According to SevenNet-l3i5 (machine-learned potential), PbSnZn$_{2}$Mg$_{2}$O$_{8}$ (C2/m) has an incompressibility of 125 GPa.
According to MACE-MPA-0 (machine-learned potential), Bi$_{6}$Y$_{3}$Lu$_{2}$La (C2/m) has an incompressibility of 52 GPa.
At the PBEsol+U level, V$_{2}$SnBaO$_{8}$ (P$\bar{3}$m1) shows an incompressibility of 72 GPa.
According to PET-OMat-S (machine-learned potential), Au$_{5}$Mn (Cmmm) has an incompressibility of 128 GPa.
According to MACE-MPA-0 (machine-learned potential), Ga$_{2}$Pd$_{2}$YLa (P$\bar{3}$m1) has an incompressibility of 71 GPa.
According to PBEsol, Be$_{2}$Li$_{3}$NaTe$_{4}$ (Cm) has an incompressibility of 28 GPa.
At the SevenNet-l3i5 (machine-learned potential) level, Al$_{2}$Ag$_{2}$La (I4/mmm) shows an incompressibility of 71 GPa.
At the PET-OMAD-S (machine-learned potential) level, Sn$_{2}$SiC$_{3}$ (Imm2) shows an incompressibility of 154 GPa.
According to r²SCAN, Al$_{3}$VMn$_{2}$ (P4/mmm) has an incompressibility of 133 GPa.
At the PBEsol level, V10CrMo (C2/m) (remark: doubtful: it relaxed to a cell whose proportions differ from the given one's by over 8%) shows an incompressibility of 209 GPa.
At the LDA level, KVCl6 (R-3) shows an incompressibility of 26 GPa.
At the HSE06 level, Cd2Mg3ZnSe6 (P1) shows an incompressibility of 51 GPa.
According to HSE06, RuV$_{2}$ (P$\bar{3}$m1) has an incompressibility of 270 GPa.
At the r²SCAN level, V$_{2}$Mg$_{2}$O$_{7}$ (C2/m) shows an incompressibility of 120 GPa.
According to PET-OMat-S (machine-learned potential), Ru$_{2}$Pd$_{2}$Ca$_{2}$Si$_{3}$Ge (C2) has an incompressibility of 110 GPa.
According to HSE03, GaZr$_{3}$C (Pm$\bar{3}$m) has an incompressibility of 146 GPa.